DFT results

ωB97M-V//ωB97X-D3(BJ) run on gaseous ZrH3(SH), name: trihydrido(sulfanyl)zirconium finished: Zr 4d weight in the excess-electron MO of the relaxed anion = 92 %, added-electron orbital character not attributable to occupied free-atom shells (geometry-optimized anion) = 4 %, RMS orbital radius of the additional electron in the relaxed negative ion = 1.6 angstrom
HSE run on O vacancy near the SiO2/polar-GaN interfaces, 6.1 Å into the amorphous SiO2 from interface 1, the Ga face, (0001), of GaN against SiO2, total charge 0, reaction: Si-Si + H2O → Si-OH + H-Si (remark: one path at one site in one model; may include a change elsewhere in the stack; not checked against measurements) finished: forward energy barrier = 0.86 eV, activation energy for the reverse reaction, Ea,r = 3.53 eV, ΔE = E_final − E_initial = -2.66 eV
r²SCAN run on amorphous Ga-Zn-O with Ga:Zn = 2:1, Ga atom (bonded to 4 O; 3.69 Å from the defect) at an O vacancy holding one H (charge +1; as H on metal; the missing O was bonded to 3 Ga; nearest metals Ga at 1.8 Å, Ga at 2.0 Å, Ga at 2.3 Å, Ga at 3.3 Å and Zn at 3.4 Å) (remark: not checked against measurements; a learned potential made the glass; without the cell's charged background, about 0.2 eV higher per unit of positive charge; with the core hole its sign may differ) finished: initial-state Ga 1s core-level shift (CLS) from the mean Ga binding energy in the defect-free film = -0.16 eV, defect-induced initial-state shift in the Ga 1s binding energy of the same atom = 0.11 eV
ωB97M-V//PBE0-D3(BJ) run on gas-phase reaction AlCl3(OH2) → AlCl3 + H2O (remark: this method missed its lab check) finished: enthalpy of bond dissociation at 298 K = 110.9 kJ/mol, reaction Gibbs free energy at 298 K and 1 bar = 73 kJ/mol, reaction Gibbs free energy at 500 K and 1 bar = 47 kJ/mol, reaction Gibbs free energy at 700 K and 1 bar = 22 kJ/mol
rev-vdW-DF2 run on conversion of adsorbed Ni(tmeda)Cl2 and adsorbed AlI2 to adsorbed Ni(tmeda)Cl and adsorbed AlClI2 on the Al/Ni termination of NiAl(110), tmeda: tetramethylethylenediamine (remark: this method missed its lab check; further bonds break past the saddle) finished: E_act vs. separately adsorbed reactants = 0.02 eV
LAK + Boltzmann transport with a constant mean free path run on Cs4Au7Sn2 [R-3m], crystal structure from r2SCAN (remark: the same calculation in r2SCAN missed its lab check) finished: 1/(e·abs(mean RH)) at 295 K = 0.558 ×10²² cm⁻³, Hall mobility at 295 K normalized to a 1 nm mean free path = 2.24 cm²/(V s)
rev-vdW-DF2 run on Mo(CO)_ads → Mo_ads + CO_ads on molybdenum (321) (remark: this method missed its lab check) finished: transition-state energy relative to the adsorbed reactant = 0.49 eV
PBEsol ΔSCF on r²SCAN+rVV10 geometries run on Ru(0001), with a quarter layer of O in hcp hollows (2×2), N atom (bonded to 2 N, and to 2 Ru of the surface) of intact adsorbed benzotriazole, coverage 0.99 per nm² (remark: not checked against measurements) finished: core-level N 1s binding-energy shift (relative to N bonded to 2 N in gaseous benzotriazole, after adding the adsorbate-free surface's work function) = -0.27 eV